With DFT-HSE06, we obtain for beta-Mg3As2 (P-3m1) a calculated direct gap E_g^dir of 1.77 eV. Measurements on Mg3As2 (cubic, Ia-3) find a band gap of 2.6 eV.
With DFT-r2SCAN, we obtain for BeLaSiH (P4/nmm, No. 129) a total magnetic moment per atom of 0.00 μB/atom.